{"formula": "Pt4Rh6LiAu", "sg": "I4/mmm, #139", "xc": "r2SCAN meta-GGA", "remark": "without LO-TO splitting", "highest-frequency Γ mode without LO–TO splitting [cm⁻¹]": 365}
{"formula": "ScTi3", "sg": "P63/mmc, #194", "xc": "HSE06 hybrid DFT", "calculated VBM–CBM gap [eV]": 0.00}